Calculated properties

Formula, Space group, System, Functional, "Nearest-neighbour Cr–As distance, charge state 0 [Å]", off-center displacement of Cr (charge state 0) [Å], "Nearest-neighbour Cr–As distance, charge state -1 [Å]", off-center displacement of Cr (charge state -1) [Å]
ordered In0.25Al0.75As, P-43m, "Cr_Al defect, atomically ordered alloy", DD-RSH-CAM, 2.51, 0.04, 2.56, 0.01